A F interstitial (F(i)) in alpha-quartz silica [P3221] was studied in DD-RSH-CAM, where its nearest-neighbour distance dNN of F (neighbour: Si), charge 0 equals 1.56 Å and its nearest-neighbour distance dNN of F (neighbour: Si), charge -1 equals 1.69 Å.